r²SCAN predicts that a (001)-oriented ZrTi4N surface (C2/c) (terminated by a half layer of Zr, with Ti beneath) has an outward displacement of the outermost Zr atoms relative to the slab centre of -0.21 Å.
r²SCAN gives the (0001) surface of NiAuIn2 (P-3m1) (ending in half a plane of Au over In) an outward displacement of the outermost Au atoms relative to the slab centre of -0.18 Å.
r²SCAN gives a (010)-oriented Y2BiWO8 surface (Cmmm) (terminated by 2 O, with Y2BiWO4 beneath) an outward displacement of the outermost O atoms relative to the slab centre of 0.01 Å.
r²SCAN predicts that a (100)-oriented α-V5As3 surface (V-terminated, with As beneath) has an outward displacement of the outermost V atoms relative to the slab centre of -0.34 Å.
r²SCAN predicts that a (001)-oriented YFeRh4Ga2 surface (P4/mmm) (terminated by a half layer of YGa, with 2 Rh beneath) has an outward displacement of the outermost Y atoms relative to the slab centre of -0.13 Å and an outward displacement of the outermost Ga atoms relative to the slab centre of -0.53 Å.
r²SCAN predicts that a (001)-oriented Cu3Si surface (Pmmn) (Cu-terminated, with Si beneath) has an outward displacement of the outermost Cu atoms relative to the slab centre of -0.15 Å.
r²SCAN predicts that a (100)-oriented Y2Pt surface (Pnma) (Y-terminated, with Y and Pt beneath) has an outward displacement of the outermost Y atoms relative to the slab centre of -0.36 Å.
r²SCAN predicts that a (0001)-oriented SrZrP2 surface (R-3m) (terminated by a half layer of Sr, with P beneath) has an outward displacement of the outermost Sr atoms relative to the slab centre of -0.33 Å.
r²SCAN gives a (001)-oriented La3Ni surface (Pnma) (Ni-terminated, with La beneath) an outward displacement of the outermost Ni atoms relative to the slab centre of -1.09 Å.
r²SCAN predicts that a (20-1)-oriented BaCu2F8 surface (C2) (F-terminated, with F and Cu beneath) has an outward displacement of the outermost F atoms relative to the slab centre of -0.22 Å.
r²SCAN predicts that the (101) surface of chalcopyrite BeSiN2 (I-42d) (ending in half a plane of N over Be, N and Si) has an outward displacement of the outermost N atoms relative to the slab centre of 0.03 Å.
r²SCAN predicts that a (110)-oriented alpha-Mg2C3 surface (Mg-terminated, with C beneath) has an outward displacement of the outermost Mg atoms relative to the slab centre of -0.19 Å.
r²SCAN predicts that the (0001) surface of Sc4RhPt2Zn (R-3m) (ending in half a plane of Zn over Sc) has an outward displacement of the outermost Zn atoms relative to the slab centre of -0.15 Å.
r²SCAN+rVV10 gives a (111)-oriented rock salt LaS surface (Fm-3m) (terminated by a half layer of La, with S beneath) an outward displacement of the outermost La atoms relative to the slab centre of -0.28 Å.
r²SCAN+U gives a (1-10)-oriented Ni9O10 surface (P-1) (O-terminated, with Ni, O, Ni and O beneath) an outward displacement of the outermost O atoms relative to the slab centre of -0.06 Å.
r²SCAN+U gives a (112)-oriented SrFe2(P2O7)2 surface (P-1) (O-terminated, with a half layer of O and O beneath) an outward displacement of the outermost O atoms relative to the slab centre of 0.48 Å.
r²SCAN+U gives the (100) surface of Nb9WO25 (C2) (ending in half a plane of O over NbO) an outward displacement of the outermost O atoms relative to the slab centre of -0.21 Å.
r²SCAN gives a (10-10)-oriented C14 TaCr2 surface (Ta2Cr-terminated, with 2 Cr beneath) an outward displacement of the outermost Ta atoms relative to the slab centre of -0.14 Å and an outward displacement of the outermost Cr atoms relative to the slab centre of -0.01 Å.
r²SCAN+rVV10 gives the (10-1) surface of Eu3Al2As4 (C2/c) (ending in Al over EuAs) an outward displacement of the outermost Al atoms relative to the slab centre of -0.73 Å.
r²SCAN+U predicts that the (010) surface plane of NiFeO(PO4) (Pnma) (terminated by a half layer of Ni, with O beneath) has an outward displacement of the outermost Ni atoms relative to the slab centre of -0.44 Å.
r²SCAN predicts that the (10-12) surface of SrBi2O6 (P63/mcm) (ending in O over O and Bi) has an outward displacement of the outermost O atoms relative to the slab centre of -0.05 Å.
r²SCAN gives the (101) surface of MnP-type MoAs (Pnma) (ending in As over As and Mo) an outward displacement of the outermost As atoms relative to the slab centre of -0.01 Å.
r²SCAN gives a (10-1)-oriented α-Na3AlH6 surface (H-terminated, with H, H and Na3Al beneath) an outward displacement of the outermost H atoms relative to the slab centre of -0.10 Å.
r²SCAN gives a (01-12)-oriented rhombohedral K2LiAlF6 surface (K-terminated, with F beneath) an outward displacement of the outermost K atoms relative to the slab centre of -0.27 Å.
r²SCAN gives a (001)-oriented Sc4RuPt3 surface (P4/mmm) (terminated by a half layer of Pt, with Sc, Pt, Sc and Ru beneath) an outward displacement of the outermost Pt atoms relative to the slab centre of -0.25 Å.
r²SCAN gives a (201)-oriented Fe3B2 surface (P4/mbm) (B-terminated, with Fe beneath) an outward displacement of the outermost B atoms relative to the slab centre of -0.09 Å.
r²SCAN predicts that a (110)-oriented half-Heusler TaCoSn surface (F-43m) (TaCoSn-terminated, with TaCoSn beneath) has an outward displacement of the outermost Ta atoms relative to the slab centre of -0.16 Å, an outward displacement of the outermost Co atoms relative to the slab centre of -0.14 Å and an outward displacement of the outermost Sn atoms relative to the slab centre of 0.23 Å.
r²SCAN gives the (21-31) surface of Sc6AsO12 (R-3) (ending in O over O and 2 O) an outward displacement of the outermost O atoms relative to the slab centre of 0.01 Å.
r²SCAN+rVV10 predicts that the (111) surface of Y4As2TeSe (P2/m) (ending in Y4As2TeSe over Y4As2TeSe) has an outward displacement of the outermost As atoms relative to the slab centre of 0.08 Å, an outward displacement of the outermost Te atoms relative to the slab centre of 0.34 Å and an outward displacement of the outermost Se atoms relative to the slab centre of 0.01 Å.
r²SCAN gives a (001)-oriented NbNiGe surface (Pnma) (Nb-terminated, with Ge beneath) an outward displacement of the outermost Nb atoms relative to the slab centre of -0.22 Å.
r²SCAN gives a (100)-oriented NbRhSb surface (F-43m) (terminated by a half layer of Rh, with NbSb beneath) an outward displacement of the outermost Rh atoms relative to the slab centre of -0.50 Å.
r²SCAN gives a (11-20)-oriented Ag6MnF12 surface (R-3) (AgF-terminated, with AgF and F beneath) an outward displacement of the outermost Ag atoms relative to the slab centre of -1.06 Å and an outward displacement of the outermost F atoms relative to the slab centre of -0.55 Å.